DFT results

SiO2 on strained Si0.5Ge0.5(001), lattice-matched in-plane to Si, Si dangling bond (backed by two Si and one Ge, a model of the Pb1 centre) near the interface, 1.0 Å into the Si0.5Ge0.5 from interface 1, total charge 0, reaction: Si• + HCl → Si-Cl + H by r2SCAN+rVV10 (remark: one path at one site in one model; not checked against measurements) -> formation energy of the initial state from the neutral dangling bond and gas-phase HCl -0.29 eV, E_FS relative to neutral DB + HCl(g) 1.02 eV, reaction energy for infinitely separated reactants and products 1.18 eV